TlNbOCl4 [C2] was studied in r2SCAN, of the electrons alone, where its birefringence equals 0.267 and its refractive index equals 2.067.

Within DFT-r2SCAN, Pt3P2S8 [P-3m1] is found to have an electronic permittivity of 5.96.

Within r2SCAN+rVV10, SrAg2Se2 [P-3m1] is found to have a cooling rate of a hot electron by polar phonons of 0.541 eV/ps, a time between a hot electron's emissions of polar phonons of 22.9 fs, a mass of a hot electron of 0.166 mₑ, a cooling rate of a hot hole by polar phonons of 1.343 eV/ps, a time between a hot hole's emissions of polar phonons of 9.2 fs and a mass of a hot hole of 0.996 mₑ.

Within a fit to the RPA's screening (on r2SCAN's bands), LiMgSb [Pnma] is found to have an inverse range of the screening of 1.09 Å⁻¹.

ordered Ga0.5Al0.5As [P-4m2] was studied in r2SCAN+rVV10, where its formation energy equals -0.52 eV/atom.

Within anisotropic Eliashberg theory in PBEsol, Sn4P3S [Pm-3m] is found to have a superconducting temperature by anisotropic Eliashberg theory of 4.2 K.

In experiments on ZrNI (Pmmn), the density is 5.31 g/cm³ (FeOCl type, X-ray density, X-ray powder diffraction). Within rev-vdW-DF2, alpha-zirconium nitride iodide [Pmmn] is found to have a density of 5.29 g/cm³ and an energy above competing phases of -116 meV/atom.

KAlMo2O8 [P-3m1] was studied in DFT-r2SCAN, where its magnetic moment equals 0.00 μB/atom.

TaO2(ClO2) [Pm] was studied in r2SCAN+rVV10 (remark: without LO-TO splitting), where its highest zone-center phonon equals 942 cm-1.

SrAu4Zn [P-6m2] was studied in r2SCAN+rVV10, where its share of sunlight that a flat surface absorbs equals 26 %, its plasmonic quality −ε1/ε2 at 633 nm equals 1.97, its reflectance at 633 nm equals 78 %, its transmittance of daylight through a film 10 nm thick equals 54 % and its contrast of the reflectance between polarisations at 633 nm equals 22 points.

Within DFT-PBEsol, ScFeC2 [P4/nmm] is found to have a density of 5.23 g/cm³ and a states at Fermi level of 0.45 per eV per atom.

Within r2SCAN+rVV10, ZnBe2I4Br2 [P-4n2] is found to have an electron effective mass of 0.45 m_e.

Within DFT-r2SCAN, CaAgVO4 [Cmcm] is found to have a density of 4.48 g/cm³, an energy above competing phases of -11 meV/atom and a cohesive energy of 5.41 eV/atom.

Within r2SCAN+rVV10, HfTiCF2 [P3m1] is found to have a formation energy of -2.40 eV/atom.

Within DFT-r2SCAN, BaMg9Ge2 [P6/mmm] is found to have a magnetic moment of 0.00 μB/atom.

Na2WO4 [C2/c] was studied in r2SCAN+rVV10, where its energy above competing phases equals 28 meV/atom.

Within DFT-r2SCAN, TlRa2TaO6 [Fm-3m] is found to have a volume of 15.4 Å³/atom.

Rb2Sn2O3 [R-3m] was studied in DFT-HSE06, where its computed least direct gap equals 1.65 eV.

K3AgW2O8 [C2/c] was studied in DFT-r2SCAN, where its magnetic moment equals 0.00 μB/atom.

magnesium telluromolybdate [P21212] was studied in r2SCAN, of the electrons alone, at long wavelengths, where its birefringence equals 0.312 and its refractive index equals 2.056.

K3Re2P4 [Cm] was studied in r2SCAN+rVV10, where its width of the clear window above the lowest plasmon equals 0.87 eV, its width of the hyperbolic range of photon energy equals 0.70 eV, its chroma C* equals 11, its lightness L* equals 56, its redness a* equals 4 and its yellowness b* equals -11.

Within Boltzmann equation in PET-MAD, on a structure that the potential relaxed and DFT didn't, AgYF4 [I41/amd] (temperature: 300) is found to have a share of the lattice thermal conductivity that is tunnelling between modes at 300 K by the Boltzmann equation in a learned potential of 21 %, a share of the heat-carrying phonons' scattering that is by four-phonon collisions at 300 K by the Boltzmann equation in a learned potential of 13 % and a free path beyond which half of the heat is carried at 300 K by the Boltzmann equation in a learned potential of 12.8 nm.

Li2Sn3 [P4/mmm] was studied in DFT-r2SCAN, where its volume equals 22.0 Å³/atom.

Within DFT-r2SCAN, Mo2MnRh3 [P4/mmm] is found to have a formation energy of -0.26 eV/atom.

AgCuI2 [P-4m2] was studied in r2SCAN+D4, where its computed band gap equals 1.46 eV.

Within r2SCAN with independent particles and HSE06's gap, where absorption reaches 1 per μm, Rb2Br3ClF2 [I4mm] (gap: HSE06, wavelength: 589, thickness: 500) (remark: by direct transitions alone, 1.37 eV above the indirect gap) is found to have a photon energy at which absorption reaches 1 per μm of 4.48 eV.

BaAg4Te3 [P4/mmm] was studied in r2SCAN+rVV10, where its density equals 7.28 g/cm³, its energy above competing phases equals 47 meV/atom and its cohesive energy equals 3.36 eV/atom.

As measured, MgF2 (P42/mnm) has a band gap of 12.2 eV. Within DFT-r2SCAN, rutile MgF2 [P42/mnm] is found to have a computed least direct gap of 8.07 eV.

Zr3CdAl [Cmcm] was studied in DFT-r2SCAN, where its volume equals 21.9 Å³/atom.

Within DFT-r2SCAN, TiSnO4 [P2/c] (gap: HSE06, wavelength: 589, thickness: 500) is found to have a computed Kane energy of the transition across the least direct gap of 0.02 eV.

Within r2SCAN+rVV10, MgZn(OH)4 [P-3m1] is found to have an electron effective mass of 0.42 m_e.

KCu3S2 [P-3m1] (element: K) was studied in DFT-r2SCAN, where its lowest frequency by r2SCAN among the optical phonons at the zone's centre and the waves that double the cell equals 37 cm⁻¹.